HSE06 hybrid DFT gives the (010) surface of Bi2Te2Se (space group P21/m) (8.7 Å film) (remark: doubtful: the cells may differ in a second way, such as a distortion that only some of them made, so their differences needn't come from the stated change) an E_surf of 0.2 J/m^2.
PET-MAD-S 1.6 (machine-learned potential) predicts that the (101) surface of PdS (space group P42/mmc) (15.1-Å-thick slab) has an E_surf of 0.9 J/m^2.